Computed values

When the (001) surface of ScAu3 (Pmmn) (5.0 Å film) is calculated with TM, the surface energy is 1.27 J/m2.
When Ca5Zn4Ga (101) (#123) (3.5 Å film) is calculated with r²SCAN, the mean distance to the nearest neighbour is 2.866 Å, the distance between the film's outermost nuclei is 3.703 Å and the shortest distance between two atoms is 2.459 Å.
We ran r²SCAN on Cu3O (#162) and found that its volume is 10.7 Å³/atom.
We ran DFT-LDA on a neutral lanthanum vacancy (site 5 of 5) in MgLa14Bi (#123) (32-atom cell) and found that its density of states within about 0.4 eV of the Fermi level is 1.331 states/eV per atom.